Computed values

When AgBr6Fr2Mo [Fm-3m] is calculated with GGA-PBEsol, the CBM effective mass is 0.35 m0.

We ran r²SCAN on N2OTi2 [I4/mmm] (remark: doubtful) and found that its CBM effective mass is 0.32 m0.

We ran LDA on Rb2TlTaSe4 [I-42m] and found that its CBM effective mass is 0.94 m0.

When Mg4InGaBi2N8 [Pm] is calculated with mBEEF, the CBM effective mass is 0.13 m0.